Computed values

diamond-cubic Ge (Fd-3m), S on Ge's site next to interstitial F, in its lowest form at each charge
functional: DD-r²SCAN
minimum principal component of the elastic dipole tensor, charge state +1, Fermi level at the valence band maximum (positive for expansion): 4.5 eV
second-largest principal value of the elastic dipole tensor Pij at q = +1 with the Fermi level at the valence band edge (positive sign for expansion): 4.5 eV
elastic dipole tensor, max. principal value (q = +1, EF at VBM, > 0 for expansion): 8.7 eV

polar Pca2₁ phase of HfO2 with 12.5 cat.% Y and 6.25 cat.% Mo, fully relaxed Hf26Y4Mo2O64 supercell, one special quasi-random structure
functional: HSE06 on r²SCAN+rVV10 geometries
remark: not checked against measurements
computed band gap (counting any defect levels): 3.0 eV

pristine (-111) facet of m-HfO2, C atom (in C2H6N; bonded to 3 H and N; one of 2 alike) of the adsorbed product of the step Zr(NMe2)4 → Zr(NMe2)3* + NMe2*, coverage 0.76 × 10¹⁴ cm⁻²
functional: r²SCAN+rVV10
remark: the product may have lower forms
smallest bond length d(C–H): 1.09 Å
maximum bond distance r_max(C–H): 1.10 Å
internuclear distance of the carbon-nitrogen bond: 1.45 Å
vertical offset Δz from the highest non-H atom of the pre-adsorption surface: 2.1 Å

first intermediate in the aqueous cleavage of the Si-Si bond of Si(OH)3-SiH(SiH3)2 (a cluster model of silicon) by HF, 3 further explicit waters, etchant at 1 mol/L, associative path; at this point: adduct
functional: B3LYP-D4/C-PCM
Si–Si_LG distance (LG: leaving group): 2.353 Å
d(Si–F) of the new bond: 1.761 Å
entering group–reaction centre–leaving group bond angle: 88 °

alpha-Al2O3 (R-3c), C on Al's site next to C on O's site, in its lowest form at each charge
functional: hybrid DFT (HSE06)
remark: not checked against measurements
relaxation volume ΔV_rel of the -3 charge state, Fermi energy at the valence band edge: 15.3 Å³
relaxation volume in charge state -3 with the Fermi level at the conduction band minimum: -9.3 Å³
∂E^f/∂ε_biax, (001) plane, tensile ε > 0, q = -3, EF = VBM: -676 meV/%
dE_f/dε for uniaxial stress ∥ [100] (ε > 0 in tension, q = -3, EF = E_VBM, min. over orientations): -296 meV/%
strain coefficient of the formation energy (tension positive) for uniaxial loading along [100] with free lateral relaxation, most positive over orientations, charge -3, Fermi level at EV: -157 meV/%

extra Zn atom at an interstitial site near the amorphous HfO2/amorphous In3GaZn2O8 interface, 0.2 Å into the amorphous HfO2 from interface 2, bonded to 4 O at charge +2
functional: hybrid DFT (HSE06)
remark: one site in one model; shallow levels aren't counted
charge state stable throughout the band gap of amorphous In3GaZn2O8: 2 e

rhombohedral LaAlO3, N interstitial defect
functional: r²SCAN with HSE06 band edges
remark: a lower state may be missing; a further charge may be stable
highest thermodynamically stable charge state: 3 e

OH-terminated α-cristobalite SiO2(101) bearing 4.9 single Si–OH groups per square nanometer, V atom (in Cl2HOV; bonded to O and 2 Cl, and to O of the surface) of the adsorbed product of the step O-VCl3* + H2O → O-VCl2(OH)* + HCl (earlier: VCl4 binds at O-H and loses Cl as HCl), coverage 0.61 × 10¹⁴ cm⁻²
functional: r²SCAN on r²SCAN+rVV10 geometries
remark: the product may have lower forms
Bader charge on V in the ground state: 1.98 e
local spin moment ms(V) in the ground state: 0.96 μ_B

shorted metal-ferroelectric-metal structure of Pca2_1 Hf0.5Zr0.5O2(001) with Ti-terminated TiN(111) as top and bottom electrodes, 8 cation planes thick, ordered alloy, rock-salt TiN strained to the film, abrupt single-domain model, polarization relative to cubic fluorite, Mo in place of the metal of the electrode's first plane at the top interface, polarized toward the top interface
functional: LDA on r²SCAN+rVV10 geometries
remark: not checked against measurements; the reference film became distorted at an interface
ΔΦB,n,top relative to the unmodified interface: 1.35 eV

a-In-W-Zn-O (In:W:Zn = 3:1:2) containing an H_i defect, averaged over all O with 1 In and 1 Zn nearest neighbours
functional: DFT (r2SCAN)
remark: a learned potential made the glass; not checked against measurements
ΔE relative to the O-site average, q = +1: 0.03 eV

the reaction Ti(N(CH3)2)4* → Ti(N(CH3)2)3* + N(CH3)2* on Si-terminated C54-TiSi2(111) precovered with 13.2 H per nm², 1.82 nm² cell
functional: RPBE//rev-vdW-DF2
remark: the surface itself rearranges; the layer rearranges into a lower form than its reference; the layer has a lower arrangement that the search missed; counts from the reactant's rearranged layer; the top may be too high, as its layer is in a higher form than the reactant's; the search may have missed a lower arrangement of the layer; may include a further rebuilding of the surface; the reactant is unbound in this method, so this means little
activation energy (Ea) relative to the adsorbed reactant state: 2.44 eV

clean InP(110), reaction GaCl3(g) → GaCl2* + Cl* (dissociative adsorption; GaCl2 goes to the P atom and Cl to the In atom) at two bonded surface atoms (bare In and bare P), 1.47 nm² cell
functional: RPBE//r²SCAN+rVV10
remark: r2SCAN+rVV10 missed its lab check on barriers
barrier height referenced to the adsorbed state: 0.65 eV
TS energy vs. separated reactants: -0.63 eV
energy barrier of the reverse step: 0.01 eV

a-In–Ga–Zn–O with cation ratio In:Ga:Zn = 2:3:1, In atom (bonded to 5 O; 3.37 Å from the defect) at interstitial H (charge -1; as H on metal; nearest metals Ga at 1.7 Å, In at 1.9 Å, Ga at 2.8 Å, Ga at 3.0 Å and Ga at 3.0 Å)
functional: DFT (r2SCAN)
remark: not checked against measurements; a learned potential made the glass; usually not the lowest form at this charge; without the cell's charged background, about 0.2 eV higher per unit of positive charge; with the core hole its sign may differ
In 1s XPS binding energy shift (initial-state approximation) referenced to the mean of all In sites in the defect-free film: 0.13 eV
In 1s binding energy shift in the initial-state approximation, relative to the same atom without the defect: 0.01 eV

rearranged form of bare β-Si3N4(0001), one impact of a neutral 50 eV Ar atom, incident at 30° from the normal, on a line that passes 0.99 Å from N 1.7 Å below the top and 1.98 Å from Si 1.9 Å below the top, slab at 0 K, depths below the host's highest atom, negative above it
functional: r²SCAN molecular dynamics
remark: one trajectory, not a mean
E_kin of the projectile at 29.4 fs: 17.44 eV
E_kin of the projectile at 30.5 fs: 14.85 eV
E_kin of the projectile at 63.5 fs: 4.72 eV
E_kin of the projectile at 130.8 fs: 2.68 eV
E_kin of the projectile at 176.8 fs: 4.67 eV
E_kin of the projectile at 215.7 fs: 4.98 eV

surface reaction IrF6(ads) + B(ads) → IrF5(ads) + BF(ads) on Ir(211) bearing 3.7 preadsorbed B per nm², supercell area of 1.09 nm²
functional: rev-vdW-DF2
remark: this method missed its lab check on clean surfaces' barriers; the barrier may be too high, as the path starts above the reactants' lowest state; the clean surface's value is doubtful; it binds differently on the clean surface
coverage-induced shift of the transition-state energy from its clean-surface value, both relative to the gas phase: -0.47 eV

WSSe bilayer in the midpoint stacking of AbA BcB and AbA CaC, layers Se-W-S (lower) and S-W-Se (upper) counted from the bottom, 8 GPa out-of-plane compression, bottom-to-top site notation, anions capitalized
functional: r²SCAN+rVV10
remark: not checked against measurements
stacking energy (enthalpy) relative to AbA BcB: 57.10 meV per unit cell
interlayer distance between facing atomic planes: 2.677 Å

gaseous As(OH)(OiPr)2, name: hydroxydiisopropoxyarsine
functional: ωB97X-D3(BJ)
length of the shortest bond between central As and ligand O: 1.766 Å
longest As(center)–O(ligand) distance: 1.787 Å
θ_min(O–As–O): 91 °
largest O–As–O bond angle: 103 °

non-crystalline In-Zn oxide of metal composition In:Zn = 5:1, O atom (bonded to 3 In and 1 Zn at 2.03 to 2.24 Å), defect-free, melt-quenched sample 7
functional: LAK on r²SCAN geometries
remark: such values missed their lab check; a learned potential made the glass
¹⁷O quadrupole coupling C_Q (eQV_zz/h): 2.59 MHz

Si/Ti-terminated Ti5Si3(0001) with F at the transition state for inward diffusion, most weakly bound F adatom at a coverage of 4.2 atoms/nm² (2 per cell), the rest remaining adsorbed, between its most stable surface site and its most stable subsurface site within 2.15 Å of the surface
functional: rev-vdW-DF2
remark: the saddle leads to a state with another adatom moved
F vibrational frequency (lower of two transverse modes, frozen lattice): 366 cm-1
ν⊥(F) (higher of two modes perpendicular to the path, fixed host): 405 cm-1

the aqueous oxidation of the Si-Si bond of SiF3-SiH2CH3 (a cluster model of carbon-doped silicon) by H2O2, 3 further explicit waters, etchant at 1 mol/L, multistep oxidation
functional: DLPNO-CCSD(T)/CBS//B3LYP-D4 plus ωB97M-V/SMD solvation
remark: this method missed its lab check
Gibbs free energy of activation ΔG‡ at 25 °C for the greatest climb from the reactants or any previously reached minimum: 74.8 kJ mol⁻¹
log10 k (Eyring, per bond, k in s⁻¹, 25 °C, 1 M etchant): -0.3

wurtzite AlN (P63mc), interstitial O, net spin 1 μB at charge +1 and 0 μB at charge 0
functional: HISS
remark: the same atoms are lower as another defect; this method missed its lab check
(+1/0) donor level above the valence band: 1.54 eV
(+1/0) donor level below the conduction band: 5.07 eV

wet-chemical Ge-Si bond oxidation in SiGe (Ge(SiH3)3-SiH3 cluster) by aqueous H2O2 containing HF, 3 additional explicit water molecules, 1 M preassociated etchant, stepwise oxidation
functional: ωB97M-V/C-PCM//B3LYP-D4
remark: this method missed its lab check
ΔGRC relative to isolated reactants (T = 25 °C): 32.5 kJ mol⁻¹
Gibbs free energy of the intermediate (bond intact) relative to the separated reactants at 25 °C: 119.8 kJ mol⁻¹
Gibbs energy of the second transition state relative to the separated reactants (Ge-O forms, Ge-Si breaks, O-O breaks and 2 H transfers, 25 °C): 131.6 kJ/mol
relative Gibbs energy of the post-reaction complex (25 °C, separated reactants as zero): -382.4 kJ mol⁻¹

bare Pd(111), F atom (bonded to C; one of 6 alike) of intact adsorbed hexafluoroacetylacetone (enol), coverage 0.95 per nm²
functional: r²SCAN ΔSCF on r²SCAN+rVV10 geometries
remark: not checked against measurements
core-level F 1s binding-energy shift (relative to F bonded to C in gaseous Hhfac, a mean over 6 such atoms, after adding the adsorbate-free surface's work function): -2.14 eV
initial-state part of the F 1s shift (relative to F bonded to C in gaseous Hhfac, a mean over 6 such atoms, after adding the adsorbate-free surface's work function): -0.09 eV
final-state (screening) part of the F 1s shift (relative to F bonded to C in gaseous Hhfac, a mean over 6 such atoms, after adding the adsorbate-free surface's work function): -2.05 eV

the reaction SiH4* → SiH3* + H* on Si-terminated NiSi2(111) precovered with 7.8 CO per nm², 1.15 nm² cell
functional: optB88-vdW//rev-vdW-DF2
remark: the same calculation in rev-vdW-DF2 missed its lab check on clean surfaces' barriers; the layer has a lower arrangement that the search missed; counts from the reactant's rearranged layer; the top may be too high, as its layer is in a higher form than the reactant's; the layer is metastable; only an estimate, as no saddle converged; it binds differently on the clean surface
coverage-induced shift of the transition-state energy from its clean-surface value, both relative to the gas phase: -0.35 eV

reaction HfCp(NH)Cl* → Hf(NH)Cl* + (Cp)* on Hf/N-terminated HfN(100)
functional: harmonic transition-state theory on optB88-vdW//rev-vdW-DF2
remark: the same calculation in rev-vdW-DF2 missed its lab check on barriers; the barrier may be too low, as DFT didn't follow the whole path; a much lower path may exist; DFT didn't follow the whole path
log10 of the forward rate constant in s⁻¹ at 200 °C: -0.8
log10 of the forward rate constant in s⁻¹ at 300 °C: 1.7
log10 of the forward rate constant in s⁻¹ at 400 °C: 3.4
log10 of the backward rate constant in site⁻¹ s⁻¹ at 300 °C and unit coverages: 3.6

the reaction Sc(MeCp)2* → Sc(cyclo[C(CH2)CHCHCHCH])(MeCp)* + H* on Sc/Si-terminated ScSi(010) (axes c < a < b)
functional: rev-vdW-DF2
remark: this method puts whole depositions too far uphill
surface reaction energy ΔE, each adsorbate in its own cell: 0.01 eV

non-crystalline Ga-Zn oxide of metal composition Ga:Zn = 1:1, O atom (bonded to 2 Ga and 2 Zn at 1.89 to 2.22 Å), defect-free, melt-quenched sample 8
functional: r²SCAN with semicore states
remark: such values missed their lab check; a learned potential made the glass
¹⁷O quadrupole coupling C_Q (eQV_zz/h): 2.92 MHz

aqueous-phase scission of the silicon–oxygen bond in Si(OH)2F-OSiH3 (a molecular model for SiO2) by the HF2⁻ ion, +1 explicit H2O, [etchant] = 1 M, associative route
functional: ωB97M-V/SMD//B3LYP-D4
remark: this method missed its lab check; with so few waters the separated reactants lie too high, so the etchant seems too reactive
Eel(reactant complex) − Eel(separated reactants): -51.2 kJ mol⁻¹
electronic energy change from the separated reactants to the first transition state (forming the Si-F bond): -46.9 kJ mol⁻¹
electronic energy of the intermediate adduct with respect to the isolated reactants: -62.5 kJ mol⁻¹
ΔE(TS2, Si–O cleavage + H transfer) vs. separated reactants: -32.1 kJ mol⁻¹
electronic energy change from the isolated reactants to the product complex: -82.1 kJ mol⁻¹

fluorite CeO2, Cr interstitial defect
functional: G0W0 from r²SCAN + r²SCAN relaxation energies
remark: a lower state may be missing; less sure for a partly filled d or f shell; r2SCAN misplaces the host's 4f levels; an unsure finite-size correction; a charge may not be stable; the host's gap may be too narrow; not converged with the cell's size; not checked against measurements
(+6/+5) transition level above the valence band: 0.16 eV

Si3H8(a) → SiH3SiH2(a) + SiH3(a) on Si-terminated TaSi2(10-12) with 3.9 adsorbed N(CH3)2 per nm², supercell area of 1.53 nm²
functional: rev-vdW-DF2
remark: not checked against measurements; an adsorbed state may be short-lived; it may split as it lands; the surface itself rearranges; the layer rearranges into a higher form than its reference, and a lower one may exist
surface reaction energy ΔE, each adsorbate in its own cell: -0.98 eV

reaction SiCl4* → SiCl3* + Cl* on Si-terminated IrSi(011) (axes b < a < c) precovered with 7.6 Cl per nm², supercell area of 1.57 nm²
functional: rev-vdW-DF2
remark: the barrier may be too high, as the path starts above the reactants' lowest state; the layer rearranges into a higher form than its reference, and a lower one may exist
d(Si–Cl) at the transition state for the bond being cleaved: 2.37 Å
modulus of the imaginary harmonic frequency of the transition structure on a rigid slab: 98 cm-1
total net Bader charge of the adsorbed species in the TS geometry: -0.22 e
ZPE difference between transition state and initial state: -0.03 eV

Ru(0001), with a quarter layer of O in hcp hollows (2×2), band of the antisymmetric deformation of CH3 bonded to Ru (2 modes per cell) at the reacting site after the step Pt(MeCp)Me3 → Pt(MeCp)Me2* + Me*, 1.0 nm² surface cell
functional: DFT (PBEsol)
remark: not checked against measurements; the product may have lower forms
infrared band strength per cell for out-of-plane polarisation: 0.0 km/mol